DFT results

According to HSE06+BSE, Ba2HFI2 [No. 115] (+1.6% uniaxial strain along [110]) has a refractive index at 589 nm including excitonic effects of 2.252. At the PBEsol level, Ti3Cu4 intermetallic [No. 139] (+0.5% uniaxial strain along [001]) shows a total magnetic moment per atom of 0.05 Bohr magnetons per atom. According to PET-OMAD-S+D3(BJ) (machine-learned potential), ordered Sn0.5Si0.5O2 [No. 65] has a κ_l,avg (300 K) of 33.50 W/(m·K) and a directionally averaged lattice thermal conductivity at 300 K without isotope scattering of 35.05 W/(m·K). At the r2SCAN level, Hf6N2O [No. 162] shows a density of electronic states g(E) within roughly 0.2 eV on either side of the Fermi level of 0.508 states/eV per atom. According to r2SCAN, silver copper fluoride (AgCuF6) [No. 148] (remark: doubtful: two programs disagree under PBEsol) has a calculated band gap of 1.02 eV. According to PET-MAD-S 1.6 (machine-learned potential), YAcRb2Te2S2 [No. 10] has an enthalpy of formation of -1.89 eV/atom. At the r²SCANh level, cesium sodium indium iodide (Cs2NaInI4) [No. 10] shows a calculated band gap of 3.53 eV. At the PBEsol level, GaIn2Te2Se [No. 164] (+1.5% biaxial strain in the (11-20) plane) shows an EPC constant λ of 0.815 and an electron mean free path λ (300 K) of 4.669 nm. At the r2SCAN level, magnesium lithium vanadium oxide (MgLiVO4) [No. 63] shows a highest Γ-point phonon frequency of the simulation cell of 919.2 cm⁻¹. According to PET-OMat-S (machine-learned potential), Sc3ZnGa2 [P4/mmm] has an atomic volume of 18.9 Å3/atom. At the r2SCAN level, pyrochlore Sc2Si2O7 [No. 227] (-3% biaxial strain in the (111) plane, other dimensions held) shows a ΔE vs. the undeformed cell of 35.23 meV/atom and a direction-averaged in-plane stress σ_ip (positive for tension) of -22.26 GPa. According to PET-MAD-S 1.6 (machine-learned potential), K2NiF4-type CdRb2Cl4 has an atomic volume of 31.5 Å3/atom. According to PET-OMat-S (machine-learned potential), Sc2ZrTiAg8 [I4/mmm] has a transverse wave speed c_T in a polycrystalline solid of 2.033 km s⁻¹ and a Debye temperature from elastic constants of 256.5 K. At the PET-OMAD-S (machine-learned potential) level, Ba2RhPd intermetallic [No. 160] (+2.25% uniaxial strain along [1-100]) (remark: without LO-TO splitting) shows a highest optical phonon frequency at Γ of 182 cm⁻¹. According to r2SCAN, YOBr [No. 129] (remark: without LO-TO splitting) has a highest optical phonon frequency at Γ of 542 cm⁻¹. According to PBEsol, AgCu intermetallic [No. 141] has a compression modulus of 138 GPa.